Simulation summary

crystal & symmetry & functional & remark & Debye temperature from elastic wave velocities [K] \\
\hline
Ba2Ca3Ag2 & C2/m & PBEsol & - & 147.1 \\
HfNZr₄ & P1̄ & PBEsol & doubtful: it relaxed to a cell whose proportions differ from the given one's by over 8% & 337.5 \\
IrRuSnTi & Imm2 & PBEsol & - & 378.1 \\
FeCoNi2Pt4 & I4/mmm & EAM (force field) & - & 269.0 \\
CaZn3Ge2 & C2/m & PBEsol & - & 223.4 \\
AlAs₂In₂Sb & Cm & PET-OMAD-S (machine-learned potential) & - & 240.1 \\
Ga₂MgS₂Te₂ & P1 & MACE-MPA-0 (machine-learned potential) & - & 219.1 \\
CuGa₂Pd₃ & Ibam & PBEsol & - & 236.0 \\